Simulation summary

r2SCAN predicts that the (10-11) face of hexagonal CuZr2N3 (P6_3/mmc, #194) has a γ_surf of 1.70 J m-2.
r2SCANh predicts that triclinic IrTa7Nb7ReO40 (P1, #1) has a theoretical bandgap energy of 1.19 eV.
r2SCAN+rVV10 predicts that elpasolite Cs2NaScBr6 has a self-trapping energy for holes of 0.58 eV and a hole polaron level depth (ε_pol − E_VBM) of 1.95 eV.
r2SCAN gives the (40-41) face of rhombohedral Sc15HfO24 (R-3, #148) a γ_surf of 1.06 J m-2.
r2SCAN+rVV10 predicts that the (100) face of monoclinic GeNb2Te4 (P2_1/c, #14) has an ionization potential of 4.59 eV.
r2SCAN gives tetragonal Ca2OTe (P4/nmm, #129) a B_0 of 57 GPa.
r2SCAN gives the (001) face of orthorhombic ScTi2N2 (Immm, #71) an electron work function of 2.52 eV.
r2SCAN gives orthorhombic HgZn2Be3Te6 (Pmc2_1, #26) a B_0 of 52 GPa.
G0W0@r2SCAN predicts that KNaAl2Te2S2 (P4212) has a quasi-particle gap from single-shot GW of 3.77 eV.
r2SCAN gives orthorhombic Sr3ThAl8 (Pmma, #51) a B_0 of 55 GPa.
r2SCAN gives orthorhombic HfP2 (Pnma, #62) an atomic volume of 16.4 Å³ per atom.
r2SCAN+rVV10 gives monoclinic HgCd4ZnTe2Se4 (Cm, #8) a D_calc of 6.08 g cm⁻³, an energy relative to competing phases of 29 meV per atom and a cohesive energy of the solid of 2.55 eV/atom.
vdW-DF3-opt2 gives PbSnSe2 (Amm2) an atomic volume of 27.5 Å³ per atom.
r2SCAN gives a neutral vacant zinc site (VZn) in rhombohedral ZnHfZrN3 (R3m, #160) (zinc chemical potential at its upper limit) a ΔE_f of 1.26 eV.
r2SCAN+U gives the hydrogen interstitial (H_i) in monoclinic Mg5FeO6 (C2/m, #12) a binding energy of an extra hydrogen atom to the host lattice of -2.85 eV, a change in cell volume induced by one extra hydrogen atom of 5.7 Å^3 and a change in total magnetic moment of the cell on adding one H atom of 1 Bohr magnetons.
r2SCAN, against HSE06's band edges predicts that nitrogen at the oxygen position (NO) in tetragonal La2Pt2O5 (P4_2/m, #84) has a donor level below the CBM of 2.75 eV, an E_A − E_V of the dopant of 1.52 eV and a distance of the deepest charge transition level from the closer band edge of 1.52 eV.